r2SCAN run on Sr5Mg4Ag in P4/mmm (remark: metallic, and in good metals electrons carry most of the heat) finished: bulk over shear modulus = 1.88, longitudinal sound speed = 3.52 km/s, transverse sound speed = 1.97 km/s, mean sound speed = 2.19 km/s, Debye temperature = 199 K, minimum lattice thermal conductivity = 0.39 W/(m K)